First-principles data

Within PBEsol, SrCa5Pt3Li3 (Cm) is found to have a theoretical band-gap energy of 0.0 eV.

Within PBEsol, CrV₂ZnN (chromium vanadium zinc nitride) (P4/mmm, #123) is found to have a D(E) averaged from about 0.2 eV below to about 0.2 eV above E_F of 1.198 states/eV per atom, a spin polarisation near the Fermi level of -5.44 %, a G_H of 67.30 GPa, a Young's modulus E in the Hill approximation of 184.0 GPa, an elastic stiffness coefficient c11 of 362.7 GPa and an elastic stiffness coefficient c12 of 173.5 GPa.

Ag₃BiSe₄ (silver bismuth selenide) (I4̄2m, #121) was studied in PET-MAD-S 1.6 (machine-learned potential), where its volume per atom equals 29 Å³ per atom.

Hf₂CN (P4/mmm, #123) was studied in HSE06 (remark: doubtful: it includes the strain energy of another functional's geometry), where its E − E(Pmm2 ordering) equals -1.119 meV/atom.